First-principles data

HSE06 run on SrSbS2I in P21/m finished: computed energy gap = 2.43 eV
HSE06 run on Au2RbSbSe4 in I222 finished: computed energy gap = 1.27 eV